[HSE06] BiCuF6 in C2/m: theoretical least direct gap = 3.04 eV, theoretical band gap with spin-orbit coupling = 2.93 eV
[HSE06] ScCrF6 in Fm-3m: theoretical least direct gap = 5.60 eV